DFT results

With r²SCAN, we obtain for an O atom (bonded to 1 In and 2 Ga; to 3 Ga without the defect; 3.32 Å from the defect) at an O vacancy (charge 0; the missing O was bonded to 1 In and 2 Ga; nearest metals Ga at 1.4 Å, Ga at 1.5 Å, In at 3.3 Å, In at 3.4 Å and Ga at 3.5 Å) in amorphous indium gallium zinc oxide with an atomic ratio of In:Ga:Zn = 1:2:1 (remark: not checked against measurements; a learned potential made the glass; includes a lasting rearrangement of the glass; with the core hole its sign may differ) a ΔEB(O 1s, initial state) with respect to the pristine-film O average of -0.26 eV and an initial-state chemical shift of the O 1s XPS binding energy from the same atom's defect-free value of -0.32 eV.
With r²SCAN, we obtain for an O atom (bonded to 2 In, 1 Ga and 1 Zn; 2.96 Å from the defect) at an O vacancy with one H 2.3 Å away (charge -1; as H on metal; the missing O was bonded to 2 In and 1 Ga; the metals nearest to the vacant site are Ga at 1.4 Å, In at 1.8 Å, In at 2.2 Å, Ga at 3.3 Å and Zn at 3.5 Å) in a-InGaZnO4 (cooling rate 3 K/ps) (remark: not checked against measurements; a learned potential made the glass; metals trap two of the electrons, and in HSE06 such forms are almost never as stable as charge +1; without the cell's charged background, about 0.2 eV higher per unit of positive charge; with the core hole its sign may differ) a ΔEB(O 1s, initial state) with respect to the pristine-film O average of 0.64 eV and an initial-state chemical shift of the O 1s XPS binding energy from the same atom's defect-free value of 0.07 eV.
With r²SCAN, we obtain for an O atom (bonded to 2 In, 1 Ga and 1 Zn; to 1 In, 1 Ga and 1 Zn without the defect; 3.90 Å from the defect) at an O vacancy holding one H (charge -1; as H on metal; the missing O was bonded to 2 Ga; nearest metals Ga at 1.9 Å, Ga at 2.3 Å, Zn at 2.6 Å, Ga at 2.9 Å and Zn at 3.0 Å) in amorphous indium gallium zinc oxide with an atomic ratio of In:Ga:Zn = 1:4:1 (remark: not checked against measurements; a learned potential made the glass; metals trap two of the electrons, and in HSE06 such forms are almost never as stable as charge +1; without the cell's charged background, about 0.2 eV higher per unit of positive charge; with the core hole its sign may differ) a ΔEB(O 1s, initial state) with respect to the pristine-film O average of -0.01 eV and an initial-state chemical shift of the O 1s XPS binding energy from the same atom's defect-free value of -0.04 eV.
With r²SCAN, we obtain for an O atom (bonded to 1 Ga and 2 Zn; 3.20 Å from the defect) at interstitial H (charge -1; as a hydroxyl; nearest metals Zn at 2.3 Å, Zn at 2.5 Å, Zn at 2.8 Å, Zn at 3.0 Å and Zn at 3.4 Å) in amorphous Ga-Zn oxide (Ga:Zn = 1:5) (remark: not checked against measurements; a learned potential made the glass; metals trap two of the electrons, and in HSE06 such forms are almost never as stable as charge +1; includes a lasting rearrangement of the glass; without the cell's charged background, about 0.2 eV higher per unit of positive charge; with the core hole its sign may differ) a ΔEB(O 1s, initial state) with respect to the pristine-film O average of -0.13 eV and an initial-state chemical shift of the O 1s XPS binding energy from the same atom's defect-free value of -0.10 eV.
With r²SCAN, we obtain for an O atom (bonded to 1 In and 3 Zn; 3.38 Å from the defect) at an O vacancy with one H 4.2 Å away (charge -1; as H on metal; the missing O was bonded to 1 In and 2 Ga; the metals nearest to the vacant site are Zn at 1.7 Å, In at 1.8 Å, In at 2.3 Å, In at 2.4 Å and Ga at 3.5 Å) in amorphous In-Ga-Zn oxide (In:Ga:Zn = 4:1:1) (remark: not checked against measurements; a learned potential made the glass; metals trap two of the electrons, and in HSE06 such forms are almost never as stable as charge +1; without the cell's charged background, about 0.2 eV higher per unit of positive charge; with the core hole its sign may differ) a ΔEB(O 1s, initial state) with respect to the pristine-film O average of 0.22 eV and an initial-state chemical shift of the O 1s XPS binding energy from the same atom's defect-free value of -0.22 eV.
With r²SCAN, we obtain for an O atom (bonded to 1 In and 3 Zn; 3.23 Å from the defect) at an O vacancy holding one H (charge -1; as H on metal; the missing O was bonded to 4 Zn; nearest metals Zn at 1.7 Å, Zn at 1.7 Å, Zn at 1.9 Å, Zn at 2.3 Å and Zn at 3.2 Å) in amorphous oxide of In and Zn in the atomic ratio 1:2 (remark: not checked against measurements; a learned potential made the glass; it may ionize in a larger cell; metals trap two of the electrons, and in HSE06 such forms are almost never as stable as charge +1; without the cell's charged background, about 0.2 eV higher per unit of positive charge; with the core hole its sign may differ) a ΔEB(O 1s, initial state) with respect to the pristine-film O average of 0.28 eV and an initial-state chemical shift of the O 1s XPS binding energy from the same atom's defect-free value of -0.06 eV.
With r²SCAN, we obtain for an O atom (bonded to 3 In and 1 Zn; 2.96 Å from the defect) at an O vacancy holding one H (charge +1; as H on metal; the missing O was bonded to 1 In and 2 Zn; nearest metals Zn at 1.8 Å, Zn at 1.9 Å, In at 2.0 Å, In at 3.2 Å and In at 3.7 Å) in amorphous oxide of In and Zn in the atomic ratio 5:1 (remark: not checked against measurements; a learned potential made the glass; without the cell's charged background, about 0.2 eV higher per unit of positive charge; with the core hole its sign may differ) a ΔEB(O 1s, initial state) with respect to the pristine-film O average of 0.33 eV and an initial-state chemical shift of the O 1s XPS binding energy from the same atom's defect-free value of 0.03 eV.
With r²SCAN, we obtain for an O atom (bonded to 3 In and 1 Ga; 2.93 Å from the defect) at an O vacancy (charge 0; the missing O was bonded to 1 In and 2 Ga; nearest metals In at 1.7 Å, Ga at 1.8 Å, Ga at 2.6 Å, Ga at 3.1 Å and In at 3.8 Å) in amorphous indium gallium zinc oxide with an atomic ratio of In:Ga:Zn = 3:2:1 (remark: not checked against measurements; a learned potential made the glass; with the core hole its sign may differ) a ΔEB(O 1s, initial state) with respect to the pristine-film O average of 0.43 eV and an initial-state chemical shift of the O 1s XPS binding energy from the same atom's defect-free value of -0.15 eV.
Calculations on an O atom (bonded to 3 Ga; 3.74 Å from the defect) at an O vacancy with one H 2.0 Å away (charge -1; as H on metal; the missing O was bonded to 1 In and 2 Ga; the metals nearest to the vacant site are In at 1.5 Å, Ga at 2.0 Å, Ga at 2.6 Å, Zn at 3.3 Å and Ga at 3.4 Å) in amorphous indium gallium zinc oxide with an atomic ratio of In:Ga:Zn = 2:3:1 with r²SCAN (remark: not checked against measurements; a learned potential made the glass; it may ionize in a larger cell; metals trap two of the electrons, and in HSE06 such forms are almost never as stable as charge +1; without the cell's charged background, about 0.2 eV higher per unit of positive charge; with the core hole its sign may differ) yield a ΔEB(O 1s, initial state) with respect to the pristine-film O average of -0.88 eV and an initial-state chemical shift of the O 1s XPS binding energy from the same atom's defect-free value of -0.05 eV.
Calculations on an O atom (bonded to 3 In and 1 Ga; 2.85 Å from the defect) at an O vacancy holding one H (charge +1; as H on metal; the missing O was bonded to 2 In and 2 Ga; nearest metals Ga at 1.8 Å, In at 2.2 Å, Ga at 2.3 Å, In at 2.4 Å and Ga at 3.4 Å) in amorphous In-Ga oxide (In:Ga = 2:1) with r²SCAN (remark: not checked against measurements; a learned potential made the glass; the structure isn't a minimum in HSE06; without the cell's charged background, about 0.2 eV higher per unit of positive charge; with the core hole its sign may differ) yield a ΔEB(O 1s, initial state) with respect to the pristine-film O average of 0.60 eV and an initial-state chemical shift of the O 1s XPS binding energy from the same atom's defect-free value of 0.29 eV.
With r²SCAN, we obtain for an O atom (of a hydroxyl; neighbours Ga at 1.83 Å (which has 4 O), Ga at 2.04 Å (5 O); H at 0.968 Å; 0.97 Å from the defect) at an O vacancy holding two H (charge +2; as one H on metal and a hydroxyl; the missing O was bonded to 2 Ga and 1 Zn; nearest metals Ga at 1.7 Å, Ga at 1.9 Å, Zn at 2.3 Å, Zn at 2.7 Å and Ga at 3.4 Å) in amorphous oxide of Ga and Zn in the atomic ratio 1:1 (remark: not checked against measurements; a learned potential made the glass; without the cell's charged background, about 0.2 eV higher per unit of positive charge; with the core hole its sign may differ) a ΔEB(O 1s, initial state) with respect to the pristine-film O average of 1.12 eV and an initial-state chemical shift of the O 1s XPS binding energy from the same atom's defect-free value of 1.84 eV.
Calculations on an O atom (bonded to 1 In, 1 Ga and 1 Zn; 3.54 Å from the defect) at interstitial H (charge -1; as a hydroxyl; nearest metals Zn at 2.2 Å, In at 2.4 Å, Zn at 2.4 Å, Zn at 2.7 Å and Zn at 3.0 Å) in amorphous indium gallium zinc oxide with an atomic ratio of In:Ga:Zn = 1:1:2 with r²SCAN (remark: not checked against measurements; a learned potential made the glass; it may ionize in a larger cell; metals trap two of the electrons, and in HSE06 such forms are almost never as stable as charge +1; without the cell's charged background, about 0.2 eV higher per unit of positive charge; with the core hole its sign may differ) yield a ΔEB(O 1s, initial state) with respect to the pristine-film O average of -0.27 eV and an initial-state chemical shift of the O 1s XPS binding energy from the same atom's defect-free value of -0.12 eV.
With r²SCAN, we obtain for an O atom (bonded to 2 In and 1 Ga; 3.01 Å from the defect) at an O vacancy (charge +2; the missing O was bonded to 2 Ga and 1 Zn; nearest metals Ga at 1.9 Å, Zn at 2.1 Å, Ga at 2.6 Å, Ga at 3.2 Å and Zn at 3.3 Å) in amorphous indium gallium zinc oxide with an atomic ratio of In:Ga:Zn = 1:3:2 (remark: not checked against measurements; a learned potential made the glass; without the cell's charged background, about 0.2 eV higher per unit of positive charge; with the core hole its sign may differ) a ΔEB(O 1s, initial state) with respect to the pristine-film O average of -0.32 eV and an initial-state chemical shift of the O 1s XPS binding energy from the same atom's defect-free value of 0.14 eV.
Calculations on an O atom (bonded to 3 In and 1 Zn; 2.91 Å from the defect) at an O vacancy (charge +2; the missing O was bonded to 3 In and 1 Zn; nearest metals Zn at 2.1 Å, In at 2.5 Å, In at 2.6 Å, In at 2.8 Å and Zn at 3.1 Å) in amorphous indium gallium zinc oxide with an atomic ratio of In:Ga:Zn = 5:1:3 with r²SCAN (remark: not checked against measurements; a learned potential made the glass; includes a lasting rearrangement of the glass; without the cell's charged background, about 0.2 eV higher per unit of positive charge; with the core hole its sign may differ) yield a ΔEB(O 1s, initial state) with respect to the pristine-film O average of 0.03 eV and an initial-state chemical shift of the O 1s XPS binding energy from the same atom's defect-free value of -0.01 eV.
Calculations on an O atom (bonded to 3 In; 3.22 Å from the defect) at an O vacancy holding two H (charge +2; as one H on metal and a hydroxyl; the missing O was bonded to 2 Ga; nearest metals Ga at 1.8 Å, Ga at 2.0 Å, Ga at 2.7 Å, In at 3.3 Å and In at 3.5 Å) in amorphous oxide of In and Ga in the atomic ratio 1:2 with r²SCAN (remark: not checked against measurements; a learned potential made the glass; without the cell's charged background, about 0.2 eV higher per unit of positive charge; with the core hole its sign may differ) yield a ΔEB(O 1s, initial state) with respect to the pristine-film O average of -0.33 eV and an initial-state chemical shift of the O 1s XPS binding energy from the same atom's defect-free value of 0.09 eV.
Calculations on an O atom (bonded to 2 Ga and 1 Zn; 3.22 Å from the defect) at an O vacancy holding one H (charge -1; as H on metal; the missing O was bonded to 1 Ga and 3 Zn; nearest metals Ga at 1.7 Å, Zn at 1.9 Å, Zn at 2.1 Å, Zn at 2.3 Å and Ga at 3.5 Å) in amorphous oxide of Ga and Zn in the atomic ratio 1:2 with r²SCAN (remark: not checked against measurements; a learned potential made the glass; metals trap two of the electrons, and in HSE06 such forms are almost never as stable as charge +1; without the cell's charged background, about 0.2 eV higher per unit of positive charge; with the core hole its sign may differ) yield a ΔEB(O 1s, initial state) with respect to the pristine-film O average of -0.20 eV and an initial-state chemical shift of the O 1s XPS binding energy from the same atom's defect-free value of -0.12 eV.